Compound, System, Functional, Remark, ¹⁷O NMR quadrupolar coupling parameter C_Q [MHz]
amorphous InGaZnO4 of low density (5.24 g/cm³), "O atom (bonded to 1 In, 1 Ga and 1 Zn; 3.23 Å from the defect) at an O vacancy holding one H (charge +1; as H on metal; the missing O was bonded to 2 In and 2 Zn; nearest metals In at 2.0 Å, Zn at 2.2 Å, In at 2.2 Å, Zn at 2.3 Å and Ga at 3.4 Å)", HSE06 on r²SCAN geometries, "such values missed their lab check; a learned potential made the glass; the sign means little, as η is near 1", 3.09
amorphous Ga2O3 (a-Ga2O3), "O atom (bonded to 3 Ga; 3.21 Å from the defect) at interstitial H (charge -1; as a hydroxyl; nearest metals Ga at 2.6 Å, Ga at 2.6 Å, Ga at 2.8 Å, Ga at 2.8 Å and Ga at 2.9 Å)", HSE06 on r²SCAN geometries, "such values missed their lab check; a learned potential made the glass; metals trap two of the electrons, and in HSE06 such forms are almost never as stable as charge +1", 6.89
amorphous In-Ga-Zn oxide (In:Ga:Zn = 2:2:1), "O atom (bonded to 2 In and 2 Ga at 1.90 to 2.33 Å), defect-free, quenched sample 1", r²SCAN with semicore states, such values missed their lab check; a learned potential made the glass, -1.84
amorphous In-Ga-Zn oxide (In:Ga:Zn = 2:1:1), "O atom (bonded to 2 In and 2 Zn at 1.99 to 2.21 Å), defect-free, quenched sample 6", r²SCAN with semicore states, such values missed their lab check; a learned potential made the glass, 4.54